Computed values

BeAl2SiN4 (No. 31) by DD-r2SCANH => smallest vertical gap relative to the band gap E_g, both from DD-r2SCANH 0.08 eV